Calculated properties

r2SCAN+rVV10 predicts that CuLaPb (space group P6_3/mmc, hexagonal) has a net magnetization of 0.0 μB/atom. r2SCAN gives HfO8P2Sn (space group C2/c, monoclinic) a net magnetization of 0.0 μB/atom. r2SCAN gives the LiN2Ta (10-14) surface (space group R-3m, rhombohedral) an ionization potential (IP) of 4.9 eV. PBE hop and exchange barriers with kinetic Monte Carlo predicts that Pd on Rh(100) (substrate temperature 412 K, deposition rate 0.02 ML/s) has a fraction of atoms exchanged into the seed layer of 0.0 %. VASP (PBEsol with hybrid band edges) predicts that ZnO doped to 10^15.6 cm⁻³ with lithium, grown at 900 °C in 10^0 bar of hydrogen with the anion chemical potential a fraction 0.85 of the way from the anion-poor to the anion-rich limit, and subsequently annealed at 700 °C (remark: hydrogen from H2 or its compound with the anion, whichever gives it the lower chemical potential) has an acceptor level measured from the valence-band edge of 0.400 eV. PBE gives the PtRe (100) surface (space group Pmma, orthorhombic) a vacuum work function of 5.4 eV. r2SCAN+rVV10 predicts that the HO2Rh (0001) surface (space group R-3m, rhombohedral) has an ionization potential (IP) of 3.9 eV. r2SCAN+rVV10 gives BaCa4Te5 (space group P63/mmc) a mean atomic volume of 34 Å³ per atom. r2SCAN predicts that IrSi3Th (space group I4mm, tetragonal) has a heat of formation of -0.9 eV/atom. RPBE predicts that the Cu4MgRh (131) surface (space group Cmmm, orthorhombic) has an O adsorption energy (RPBE) of 0.43 eV. r2SCAN+rVV10 gives BaBiSbZn (space group I4/mmm, tetragonal) a net magnetization of 0.0 μB/atom. r2SCAN+U gives a neutral O vacancy in rhombohedral La2MnNiO6 (in the oxygen-rich limit) an E_f of 4.3 eV. r2SCAN gives AcGaIrSn2 (space group P4/nmm, tetragonal) a net magnetization of 0.0 μB/atom. r2SCAN gives Eu2F2O (space group P-3m1, trigonal) (remark: the magnetic order is undecided) a max. atomic moment of 6.70 μ_B, a μ_0M_s of 2.02 T and a FM stabilisation energy against the most favourable competing order of 1 meV per magnetic atom. r2SCAN gives O4UY (space group P4/mmm, tetragonal) an elongation ratio of the Wulff shape of 1.13, a Wulff shape flatness of 1, a percentage area of the main crystallographic form in the equilibrium habit of 75 %, a Wulff-shape surface energy Σγ_hkl A_hkl/ΣA_hkl of 0.81 J/m2, a 5 nm particle formation energy of -3.681 eV/atom and a particle sphericity from the Wulff construction of 0.87. r2SCAN+rVV10 gives the CuSe2Y (001) surface (space group P2/m, monoclinic) an ionization potential (IP) of 5.3 eV. r2SCAN gives Al2C4W5 (space group R3m, rhombohedral) a mean atomic volume of 12 Å³ per atom. DD-r2SCANH with spin-orbit coupling predicts that B3LiN6Sr4 (space group Im-3m, cubic) has an energy by which the lowest direct gap exceeds the band gap with the DD-r2SCANH functional of 0.98 eV. r2SCAN+rVV10 gives BNbO4 (space group I4_1/amd, tetragonal) a heat of formation of -2.9 eV/atom. HSE (32% exact exchange) with Kumagai-Oba charge correction gives Al40Ga6In2N48:Sn a (+/−) transition level depth of 0.711 eV, a U value of the defect of -0.308 eV and an optical ionisation energy of 2.11 eV. HSE06 defect energies in mass action gives a crystal of MoS2 grown at anion share 0.85 and a temperature of 1100 °C, with niobium doping of 10^19.5 per cm³ (remark: in holes, at the solubility limit) a base-10 logarithm of the doping limit per cm³ of 20.67. r2SCAN predicts that AsBeEuF (space group R-3m, rhombohedral) has a heat of formation of -2.0 eV/atom. r2SCAN gives F6Pb2Zn (space group Cmce, orthorhombic) a mean atomic volume of 14 Å³ per atom. HSE06 gives CdO6Pb2Te (space group R-3, rhombohedral) a calculated Eg^dir of 4.15 eV.